Computed values

| Formula | System | Method | Remark | Desorption energy of the volatile etch product [eV] |
|---|---|---|---|---|
| MgCl₂(101̄4) surface | reaction Mg(OCH3)2* → Mg vacancy + Mg(OCH3)2(g) at a top Mg atom (originally bonded to 5 Cl), 1.56 nm² surface cell | ωB97M-V//r2SCAN+rVV10 | not checked against measurements | 4.69 |
| α-AlF₃(011̄2) with a single AlF₃ ad-unit | reaction Al(SCH3)* + 2 F* → AlF2(SCH3)(g) at the added Al atom (originally bonded to 5 F), 1.92 nm² surface cell | r2SCAN+rVV10 | not checked against measurements | 3.60 |
| Ir(111) with a single adatom | reaction IrCl2(PMe3)* → IrCl2(PMe3)(g) at the added Ir atom (originally bonded to 3 Ir), 1.59 nm² surface cell | rev-vdW-DF2//r2SCAN+rVV10 | not checked against measurements; a state may be metastable | 3.87 |
| bixbyite-structure Y₂O₃(111) fluorinated to 3.1 F per nm² | reaction Y* + 3 F* → Y vacancy + YF3(g) at a top Y atom (originally bonded to 3 O and 3 F), 1.94 nm² surface cell | RPBE//r2SCAN+rVV10 | not checked against measurements | 6.10 |
| β-ZrF4(100) | reaction Zr(CF3COO)4* → Zr vacancy + Zr(CF3COO)4(g) at a top Zr atom (originally bonded to 6 F), 1.54 nm² cell | HSE06-D3(BJ)//r2SCAN+rVV10 | not checked against measurements; a state may be metastable | 3.82 |
| (100)-oriented β-ZrF₄ surface | reaction Zr(CH3)3* + F* → Zr vacancy + ZrF(CH3)3(g) at a top Zr atom (originally bonded to 6 F), 1.54 nm² surface cell | rev-vdW-DF2//r2SCAN+rVV10 | not checked against measurements | 1.88 |
| glassy AlOF | reaction Al(OCH3)3* → Al vacancy + Al(OCH3)3(g) at a top Al atom (originally bonded to 4 F and 2 O), 1.39 nm² cell of a rebuilt version of the surface | HSE06-D3(BJ)//r2SCAN+rVV10 | not checked against measurements; one site of one small amorphous model | 6.36 |
| m-ZrO₂(1̄11) fluorinated to 18.0 F per nm² | reaction Zr(hfac)4* → Zr vacancy + Zr(hfac)4(g) at a top Zr atom (originally bonded to already come out onto the surface, 6.4 Å from its site, and has 6 F), 1.33 nm² cell of a rebuilt version of the surface | HSE06-D3(BJ)//r2SCAN+rVV10 | not checked against measurements; crowded by its periodic images; the surface has many rebuilt forms, and lower ones may exist; the surface is metastable, as it has a lower form | 1.83 |
| NiCl2(10-14) | reaction Ni(NH3)2* + 2 Cl* → Ni vacancy + NiCl2(NH3)2(g) at a top Ni atom (originally bonded to 5 Cl), 1.44 nm² cell | HSE06-D3(BJ)//r2SCAN+rVV10 | not checked against measurements; another spin state is close in energy | 2.95 |
| fluorinated bixbyite In2O3(111), with 3.4 F per nm² | reaction In(Me2amd)* + 2 F* → In vacancy + InF2(Me2amd)(g) (Me2amd = N,N'-dimethylacetamidinate) at a top In atom (originally bonded to 3 O and 3 F), 1.78 nm² cell | HSE06-D3(BJ)//r2SCAN+rVV10 | not checked against measurements; a state may be metastable | 5.38 |
| amorphous Al₂O₃ with 7.2×10¹⁴ F atoms/cm² | reaction AlBr2* + F* → Al vacancy + AlFBr2(g) at a top Al atom (originally bonded to 2 O and 2 F), 1.11 nm² surface cell | ωB97M-V//r2SCAN+rVV10 | not checked against measurements; a state may be metastable; one patch of a glass that a learned potential made; the surface is metastable, as it has a lower form | 3.03 |
| LaF₃(0001) surface | reaction La(CH3)2* + F* → La vacancy + LaF(CH3)2(g) at a top La atom (originally bonded to 9 F), 1.33 nm² surface cell | r2SCAN+rVV10 | not checked against measurements | 5.94 |
| fluorinated (110) surface of rutile SnO₂ bearing 9.3 F atoms per nm² | reaction Sn(CH3)2* + 2 F* → Sn vacancy + SnF2(CH3)2(g) at a top Sn atom (originally bonded to 5 O and 1 F), 1.29 nm² surface cell | HSE06-D3(BJ)//r2SCAN+rVV10 | not checked against measurements; a state may be metastable; sensitive to the slab's thickness | 2.85 |
| CoCl₂(101̄4) surface | reaction Co(NH3)* + 2 Cl* → Co vacancy + CoCl2(NH3)(g) at a top Co atom (originally bonded to 5 Cl), 1.49 nm² surface cell | r2SCAN+rVV10 | not checked against measurements | 2.76 |
| amorphous HfO2 with 6.7 F per nm² | reaction HfCl2* + 2 F* → Hf vacancy + HfF2Cl2(g) at a top Hf atom (originally bonded to 5 F and 1 O), 1.19 nm² cell | rev-vdW-DF2//r2SCAN+rVV10 | not checked against measurements; a state may be metastable; one patch of a glass that a learned potential made; the surface is metastable, as it has a lower form | 3.31 |
| MnCl₂(101̄4) surface | reaction Mn(hfac)* + Cl* → Mn vacancy + MnCl(hfac)(g) at a top Mn atom (originally bonded to 5 Cl), 1.58 nm² surface cell | HSE06-D3(BJ)//r2SCAN+rVV10 | not checked against measurements | 2.42 |
| clean β-Ga₂O₃(010) surface | reaction GaCl3(NH3)2* + 3 H* (on O) → Ga vacancy holding 3 H + GaCl3(NH3)2(g) at a top Ga atom (originally bonded to 3 O), 1.37 nm² surface cell | ωB97M-V//r2SCAN+rVV10 | not checked against measurements; a state may be metastable; the surface is metastable, as it has a lower form | 3.37 |
| ScF₃(100) slab at its fivefold-coordinated site | reaction Sc(py)2* + 3 F* → Sc vacancy + ScF3(py)2(g) (py = pyridine) at a top Sc atom (originally bonded to 5 F), 1.62 nm² surface cell | HSE06-D3(BJ)//r2SCAN+rVV10 | not checked against measurements; a state may be metastable; the vacancy's form may be peculiar to r2SCAN+rVV10 | 5.23 |
| bare wurtzite ZnO(10-10) | reaction ZnCl2(N2H4)2* + 2 H* (on O) → Zn vacancy holding 2 H + ZnCl2(N2H4)2(g) at a top Zn atom (originally bonded to 3 O), 1.34 nm² cell | RPBE//r2SCAN+rVV10 | not checked against measurements; a state may be metastable; the last uptake includes an O atom's return to its site | 1.48 |
| NiF2(110) | reaction Ni(CH3)2* → Ni vacancy + Ni(CH3)2(g) at a top Ni atom (originally bonded to 5 F), 1.20 nm² cell | rev-vdW-DF2//r2SCAN+rVV10 | not checked against measurements; another spin state is close in energy; includes a rearrangement of the surface | 3.02 |
| HfF₄(100) surface | reaction Hf(CH3CN)* + 4 F* → Hf vacancy + HfF4(CH3CN)(g) at a top Hf atom (originally bonded to 6 F), 1.52 nm² surface cell | rev-vdW-DF2//r2SCAN+rVV10 | not checked against measurements | 3.44 |
| GaF₃(011̄2) slab at its fivefold-coordinated site | reaction Ga(CH3)* + 2 F* → Ga vacancy + GaF2(CH3)(g) at a top Ga atom (originally bonded to 5 F), 2.01 nm² surface cell | rev-vdW-DF2//r2SCAN+rVV10 | not checked against measurements; a state may be metastable | 2.81 |
| AgCl(100) surface | reaction Ag(PMe3)2* + Cl* → Ag vacancy + AgCl(PMe3)2(g) at a top Ag atom (originally bonded to 4 Cl), 1.81 nm² surface cell | r2SCAN+rVV10 | not checked against measurements; a state is an ion pair, not a neutral adsorbed molecule; a state may be metastable; the whole slab distorted, so it may not be the real surface | 2.50 |
| Mo(110) with a single adatom | reaction Mo(acac)* → Mo(acac)(g) at the added Mo atom (originally bonded to 4 Mo), 1.75 nm² surface cell | r2SCAN+rVV10 | not checked against measurements; a state may be metastable; another spin state is close in energy | 6.75 |
| CuO (111) surface, no adsorbates | reaction Cu(hfac)2* + 2 H* (on O) → Cu vacancy holding 2 H + Cu(hfac)2(g) at a top Cu atom (originally bonded to 3 O), 1.39 nm² surface cell | r2SCAN+rVV10 | not checked against measurements; a state may be metastable; another spin state is close in energy; crowded by its periodic images; r2SCAN+rVV10 distorts this crystal's cell | 2.86 |
| amorphous HfOF2 | reaction HfBr2* + 2 F* → Hf vacancy + HfF2Br2(g) at a top Hf atom (originally bonded to 6 F), 1.39 nm² cell | RPBE//r2SCAN+rVV10 | not checked against measurements; one site of one small amorphous model | 0.18 |
| SnF₄(001) surface | reaction Sn(hfac)4* → Sn vacancy + Sn(hfac)4(g) at a top Sn atom (originally bonded to 6 F), 1.65 nm² surface cell | rev-vdW-DF2//r2SCAN+rVV10 | not checked against measurements; a state may be metastable | 0.92 |